DFT results

r²SCAN+SOC predicts that a neutral vacancy on the Y sublattice (5-fold site) in Y₈NSe₃S₃ (space group #166) (30-atom supercell, referenced to the pure elements) (remark: doubtful: it includes the strain energy of another functional's geometry) has a formation energy of 1.64 eV.